Simulation summary

We ran anisotropic Eliashberg theory in r2SCAN on CrB-type SrSi and found that its superconducting temperature by anisotropic Eliashberg theory in r2SCAN, with any correction for spin-orbit coupling is 0.0 K.
We ran anisotropic Eliashberg theory in r2SCAN on tetragonal Ti4ZnGa5 (P4/m, no. 83) (spin-orbit: if heavy) and found that its superconducting temperature by anisotropic Eliashberg theory in r2SCAN, with any correction for spin-orbit coupling is 0.0 K.
We ran anisotropic Eliashberg theory in r2SCAN on Sr2Pd4As3 (I-4m2) and found that its superconducting temperature by anisotropic Eliashberg theory in r2SCAN, with any correction for spin-orbit coupling is 0.3 K.
We ran anisotropic Eliashberg theory in r2SCAN on monoclinic Mg7Pd2Ga2 (C2/m, no. 12) and found that its superconducting temperature by anisotropic Eliashberg theory in r2SCAN, with any correction for spin-orbit coupling is 0.0 K.
We ran anisotropic Eliashberg theory in r2SCAN on rhombohedral Ca3TmRh8 (R3m, no. 160) and found that its superconducting temperature by anisotropic Eliashberg theory in r2SCAN, with any correction for spin-orbit coupling is 7.1 K.
We ran anisotropic Eliashberg theory in r2SCAN on orthorhombic Ti3ON (Imm2, no. 44) (spin-orbit: if heavy) and found that its superconducting temperature by anisotropic Eliashberg theory in r2SCAN, with any correction for spin-orbit coupling is 6.7 K.
We ran anisotropic Eliashberg theory in r2SCAN on In3Se4 (R-3m) and found that its superconducting temperature by anisotropic Eliashberg theory in r2SCAN, with any correction for spin-orbit coupling is 2.0 K.
We ran anisotropic Eliashberg theory in r2SCAN on CaBe2Ge2-type SmNi2As2 and found that its superconducting temperature by anisotropic Eliashberg theory in r2SCAN, with any correction for spin-orbit coupling is 1.4 K.
We ran anisotropic Eliashberg theory in r2SCAN on monoclinic Y2Zr2N3 (C2/m, no. 12) and found that its superconducting temperature by anisotropic Eliashberg theory in r2SCAN, with any correction for spin-orbit coupling is 1.4 K.
When orthorhombic ScTi4N5 (Immm, no. 71) is calculated with anisotropic Eliashberg theory in r2SCAN, the superconducting temperature by anisotropic Eliashberg theory in r2SCAN, with any correction for spin-orbit coupling is 8.9 K.
When hexagonal Ti4GeN3 (P6_3/mmc, no. 194) is calculated with anisotropic Eliashberg theory in r2SCAN, the superconducting temperature by anisotropic Eliashberg theory in r2SCAN, with any correction for spin-orbit coupling is 3.9 K.
When orthorhombic Mg2ScO3 (Immm, no. 71) is calculated with anisotropic Eliashberg theory in r2SCAN, the superconducting temperature by anisotropic Eliashberg theory in r2SCAN, with any correction for spin-orbit coupling is 2.4 K.
We ran anisotropic Eliashberg theory in r2SCAN on orthorhombic Al5Si (Cmmm, no. 65) and found that its superconducting temperature by anisotropic Eliashberg theory in r2SCAN, with any correction for spin-orbit coupling is 4.7 K.
When rhombohedral Y4N3 (R-3m, no. 166) is calculated with anisotropic Eliashberg theory in r2SCAN, the superconducting temperature by anisotropic Eliashberg theory in r2SCAN, with any correction for spin-orbit coupling is 0.0 K.
When AlB2 (P6/mmm) is calculated with anisotropic Eliashberg theory in r2SCAN, the superconducting temperature by anisotropic Eliashberg theory in r2SCAN, with any correction for spin-orbit coupling is 4.1 K.
We ran anisotropic Eliashberg theory in r2SCAN on tetragonal Ba2Ga (I4/mmm, no. 139) and found that its superconducting temperature by anisotropic Eliashberg theory in r2SCAN, with any correction for spin-orbit coupling is 0.2 K.
When CaPdIn (P-62m) (spin-orbit: if heavy) is calculated with anisotropic Eliashberg theory in r2SCAN, the superconducting temperature by anisotropic Eliashberg theory in r2SCAN, with any correction for spin-orbit coupling is 0.9 K.
When hexagonal NdRu3B2 (P6/mmm, no. 191) is calculated with anisotropic Eliashberg theory in r2SCAN, the superconducting temperature by anisotropic Eliashberg theory in r2SCAN, with any correction for spin-orbit coupling is 4.1 K.
We ran anisotropic Eliashberg theory in r2SCAN on Ti4N3 (R-3m) and found that its superconducting temperature by anisotropic Eliashberg theory in r2SCAN, with any correction for spin-orbit coupling is 3.1 K.
We ran anisotropic Eliashberg theory in r2SCAN on monoclinic YMoB3 (P2_1/m, no. 11) and found that its superconducting temperature by anisotropic Eliashberg theory in r2SCAN, with any correction for spin-orbit coupling is 0.0 K.
When tetragonal Mg2Rh5SiB2 (P4/mbm, no. 127) is calculated with anisotropic Eliashberg theory in r2SCAN, the superconducting temperature by anisotropic Eliashberg theory in r2SCAN, with any correction for spin-orbit coupling is 0.0 K.
When rhombohedral Sc2MgO (R-3m, no. 166) is calculated with anisotropic Eliashberg theory in r2SCAN, the superconducting temperature by anisotropic Eliashberg theory in r2SCAN, with any correction for spin-orbit coupling is 1.0 K.
We ran anisotropic Eliashberg theory in r2SCAN on orthorhombic LaRhGa4 (Pmma, no. 51) (spin-orbit: if heavy) and found that its superconducting temperature by anisotropic Eliashberg theory in r2SCAN, with any correction for spin-orbit coupling is 0.5 K.
We ran anisotropic Eliashberg theory in r2SCAN on Zr2As3Se (P4mm) and found that its superconducting temperature by anisotropic Eliashberg theory in r2SCAN, with any correction for spin-orbit coupling is 0.1 K.